Computed values

Q: What does hybrid DFT (HSE06) give for BeBiO3 (R3)?
A: The computed lowest direct bandgap is 2.341 eV.

Q: What does PBEsol+DMFT give for TiZrIn (I4mm) (on the lattice of ScZrIn)?
A: The largest long-lived d-shell local moment in the paramagnetic state is 0.241 μ_B, the largest instantaneous d-shell moment m$_{inst}$ is 1.677 μ_B and the quasiparticle mass renormalization is 1.191.

Task: estimate the PBEsol+SOC result for Ni$_{7}$Ag (Fm$\bar{3}$m, cubic).
Answer: maximum local spin moment 0.620 μ_B and max. abs. orbital moment on a single atom 0.052 μ_B

Q: What does hybrid DFT (HSE06) give for CsAlS$_{2}$ (C2/c, monoclinic)?
A: The computed energy band gap is 4.56 eV.